DFT results

We ran r²SCAN on an In atom (bonded to 6 O; 2.48 Å from the defect) at interstitial H (charge +1; as a hydroxyl; nearest metals Zn at 2.2 Å, Zn at 2.4 Å, In at 2.5 Å, Ga at 2.7 Å and Ga at 2.8 Å) in amorphous InGaZnO4 (remark: not checked against measurements; a learned potential made the glass; without the cell's charged background, about 0.2 eV higher per unit of positive charge; with the core hole its sign may differ) and found that its initial-state chemical shift of the In 1s binding energy from its mean in the defect-free film is -0.24 eV and its In 1s binding energy shift in the initial-state approximation, relative to the same atom without the defect is -0.27 eV.